PdNiSi2 (Cm, monoclinic) by r²SCAN => ⟨d⟩ from the Pd site to its 13 NNs 2.731 Å